- K3Al2As3 (space group P21/m), interstitial Al: r2SCAN+rVV10 with HSE06 band edges unpaired electrons (charge +3) 0.00, unpaired electrons (charge +2) 1, unpaired electrons (charge +1) 0.00, unpaired electrons (charge 0) 1, unpaired electrons (charge -1) 0.00
- Ca5CoO6 (space group C2/m), (131) surface, terminated by Ca5CoO6 over Ca5CoO6: r2SCAN+U moment within spheres of topmost atoms (Co) 2.60 μB
- Ca0.625Cr0.375O (space group Fm-3m), random alloy: DFT (r2SCAN) (remark: The cell didn't keep the structure that is given, since it was strained by 5%, so its values are those of a distorted form) volume 13 Å³/atom
- Al4Ca (space group I4/mmm), (001) surface, terminated by half a layer of Ca over Al: DFT (r2SCAN) tensile surface stress averaged over directions 3.1 N/m